crystal  space group  theory  result
Mg$_{3}$Ag$_{2}$Au  P-3m1, No. 164  r2SCAN  L* 91; CIELAB a* -4; b* -3; C*$_{ab}$ 5
RbNaSnF$_{6}$  Pbcn, No. 60  r2SCAN  splitting of the top two valence bands 0.00 eV
C$_{10}$H$_{23}$NOZn  P-1, No. 2  r²SCAN+rVV10  C 2p orbital occupancy per atom 3.0; normalized first moment of the occupied C 2p projected density of states about the VBM -5.08 eV; O 2p orbital occupancy per atom 5.0; normalized first moment of the occupied O 2p projected density of states about the VBM -3.13 eV
SnN2S2  C2/m  r²SCAN+rVV10  CBM effective mass 0.59 mₑ
Sc$_{2}$Au$_{2}$Al  P4/mbm, No. 127  r2SCAN  average Bader charge of Sc 1.65 e; average Bader charge of Au -1.87 e; average Bader charge of Al 0.44 e
Ti$_{5}$Zn$_{4}$Ga  P4/mmm, No. 123  r2SCAN  on-site magnetic moment m_Ga -0.03 μB
KPu2Br8  P-1  r²SCAN+U  normalized first moment of the occupied Br 4p projected density of states about E$_{F}$ -2.08 eV
MgHfAu$_{2}$  P4/mmm, No. 123  r2SCAN  DOS at E$_{F}$ 0.48 per eV per atom
PtRuO$_{4}$  P2$_{1}$/c, No. 14  r2SCAN  formation energy -0.93 eV per atom
KAgCuBr$_{5}$  C2/c, No. 15  r²SCAN+rVV10  formation energy -0.73 eV per atom
C$_{6}$H$_{18}$Cl$_{4}$MnN$_{2}$  P2$_{1}$/c, No. 14  r²SCAN+rVV10  conduction-band effective mass along c 13 mₑ; m$_{e}$*[010] 13 mₑ
Ca$_{3}$Ga$_{2}$Ge$_{3}$  Cmcm, No. 63  r2SCAN  ε$_{2}$^inter(0.5 eV) 29; ε$_{2}$^inter(0.75 eV) 25; ε$_{2}$^inter(1 eV) 18; ε$_{2}$^inter(1.25 eV) 9.3; ε$_{2}$^inter(1.5 eV) 10; ε$_{2}$^inter(2 eV) 15
Ru$_{5}$PtGa$_{6}$  Immm, No. 71  r2SCAN  reflectance at 450 nm 43 %; reflectance at 550 nm 41 %; reflectance at 633 nm 34 %; reflectance at 650 nm 33 %
magnesium rhodium zinc boride (Mg₂Rh₅ZnB₂)  P4/mbm  r2SCAN  Rh 4d orbital occupancy per atom 8.5; normalized first moment of the occupied Rh 4d projected density of states about E$_{F}$ -2.67 eV; Zn 3d orbital occupancy per atom 9.9; normalized first moment of the occupied Zn 3d projected density of states about E$_{F}$ -6.99 eV; B 2p orbital occupancy per atom 2.5; normalized first moment of the occupied B 2p projected density of states about E$_{F}$ -4.52 eV
K$_{2}$Li$_{2}$PuS$_{4}$  C2/m, No. 12  r2SCAN  normalized first moment of the occupied S 3p projected density of states about the VBM -1.54 eV
La$_{2}$Ni$_{3}$IrP$_{4}$  P-4m2, No. 115  r2SCAN  normalized first moment of the occupied Ir 5d projected density of states about E$_{F}$ -3.52 eV; P 3p orbital occupancy per atom 3.6; normalized first moment of the occupied P 3p projected density of states about E$_{F}$ -4.61 eV
Ca$_{4}$Rh  Cmce, No. 64  r²SCAN+rVV10  intraband plasma frequency 3.15 eV; RMS Fermi velocity 4.70 ×10⁵ m/s; ρ$_{0λ}$ product 24.2 ×10⁻¹⁶ Ω m²; lowest free-carrier plasma energy 3.03 eV; maximum plasma frequency 3.24 eV; resistivity–mean free path product along the best axis 23.2 ×10⁻¹⁶ Ω m²
ScZrZn$_{6}$  Amm2, No. 38  r2SCAN  average Bader charge of Sc 1.48 e; average Bader charge of Zr 1.36 e; average Bader charge of Zn -0.47 e
Co$_{4}$RhIr$_{3}$  C2/m, No. 12  r2SCAN  mean Bader basin volume V$_{Bader}$ of Co 10.4 Å3; mean Bader basin volume V$_{Bader}$ of Rh 12.8 Å3; mean Bader basin volume V$_{Bader}$ of Ir 15.7 Å3
Li$_{2}$Pb$_{3}$Cl$_{8}$  C2/m, No. 12  r²SCAN+rVV10 shifted to the HSE06 gap  refractive index in the long-wavelength limit 1.92; high-frequency dielectric constant 3.68; index of refraction at 589 nm 1.97; birefringence in the long-wavelength limit 0.064; Δn(589 nm) 0.070; Abbe no. 24
Sc$_{5}$S$_{7}$  C2/m, No. 12  r2SCAN  partial DOS of Sc 3d states at E$_{F}$ per eV and Sc atom 0.35; partial DOS of S 3p states at E$_{F}$ per eV and S atom 0.024
Hf$_{2}$ZrNiIr$_{2}$Al$_{3}$  Amm2, No. 38  r2SCAN  elastic tensor component C$_{11}$ 195 GPa; elastic tensor component C$_{12}$ 155 GPa; elastic tensor component C$_{13}$ 158 GPa; elastic tensor component C$_{22}$ 266 GPa; elastic tensor component C$_{23}$ 102 GPa; elastic tensor component C$_{33}$ 264 GPa
Sc$_{4}$Ta$_{2}$C$_{3}$S$_{3}$  C2/c, No. 15  r2SCAN  DOS at E$_{F}$ 0.37 per eV per atom
AuTeO$_{4}$  C2/m, No. 12  r2SCAN  elastic tensor component C$_{11}$ 269 GPa; elastic tensor component C$_{12}$ -18.6 GPa; elastic tensor component C$_{13}$ 8.5 GPa; elastic tensor component C$_{22}$ 316 GPa; elastic tensor component C$_{23}$ 111 GPa; elastic tensor component C$_{33}$ 248 GPa
Zr4Rh3Pd  Pm  r2SCAN  elastic tensor component C$_{46}$ 0.7 GPa
Y$_{2}$Rh$_{3}$GaSi$_{4}$  P-4m2, No. 115  r2SCAN  partial DOS of Y 4d states at E$_{F}$ per eV and Y atom 0.54; partial DOS of Rh 4d states at E$_{F}$ per eV and Rh atom 0.40; partial DOS of Ga 4s states at E$_{F}$ per eV and Ga atom 0.021; partial DOS of Ga 4p states at E$_{F}$ per eV and Ga atom 0.18; partial DOS of Si 3p states at E$_{F}$ per eV and Si atom 0.28
Gd$_{2}$HfO$_{5}$  Cmcm, No. 63  r2SCAN  Néel point 3.7 K; mean-field estimate of the ordering temperature 12 K; Weiss temperature θ$_{W}$ -16 K; bandwidth of spin-wave excitations 1.0 meV; fastest spin-wave speed 0.42 km s⁻¹
TiRh$_{4}$Al$_{5}$  P4/mmm, No. 123  r2SCAN  formation energy -1.01 eV per atom
Mn$_{3}$Ru  Cmcm, No. 63  r2SCAN  d(log moment)/d(log volume) 0.73; bulk modulus 125 GPa
Sr$_{2}$Ni$_{4}$InGe$_{3}$  P-4m2, No. 115  r2SCAN  partial DOS of Sr 4d states at E$_{F}$ per eV and Sr atom 0.48; partial DOS of Ni 3d states at E$_{F}$ per eV and Ni atom 0.68; partial DOS of In 5s states at E$_{F}$ per eV and In atom 0.047; partial DOS of In 5p states at E$_{F}$ per eV and In atom 0.49; partial DOS of Ge 4s states at E$_{F}$ per eV and Ge atom 0.044; partial DOS of Ge 4p states at E$_{F}$ per eV and Ge atom 0.53
ZnGa$_{2}$S$_{4}$ (zinc gallium sulfide)  P-42m, No. 111  r2SCAN  average Bader charge of Zn 0.96 e; average Bader charge of Ga 1.32 e; average Bader charge of S -0.90 e
Na$_{3}$Np$_{3}$PuS$_{8}$  R-3m, No. 166  r2SCAN  formation energy -1.91 eV per atom